Simulation summary

Calculations on an interfacial N dangling bond backed by two Ga and one Al, with F added, in Si<sub>3</sub>N<sub>4</sub> on the polar faces of Al<sub>0.25</sub>Ga<sub>0.75</sub>N (N-face Al<sub>0.25</sub>Ga<sub>0.75</sub>N(000-1)/Si<sub>3</sub>N<sub>4</sub>, interface no. 2, 1.1 Å on the Al<sub>0.25</sub>Ga<sub>0.75</sub>N side) with r2SCAN (remark: one site in one model; shallow levels aren't counted; a lower structure may be missing; the passivant doesn't stay bonded at the defect; the defect moves or rebonds away from this site; the carrier is trapped on other atoms nearby) yield a lowest-energy charge state with the Fermi level at the Al<sub>0.25</sub>Ga<sub>0.75</sub>N valence band edge of 4 e and a stable charge state for the Fermi level at the Al<sub>0.25</sub>Ga<sub>0.75</sub>N conduction band minimum of -2 e.
Calculations on a Si dangling bond (backed by three Si, a centre of the Pb family) near the interface of SiO2 on Si0.75Ge0.25(110) strained to Si (0.7 Å into the Si0.75Ge0.25 from interface 2, total charge 0, reaction: Si-H + HF → Si-F + H2) with r²SCAN+rVV10 (remark: one path at one site in one model; an end point may not be fully relaxed; not checked against measurements) yield an energy of the initial state with respect to a lone neutral passivated site and a free HF molecule of 0.32 eV, a TS energy vs. isolated neutral passivated site + HF(g) of 1.63 eV and a reaction energy at infinite separation of reactants and products of -0.86 eV.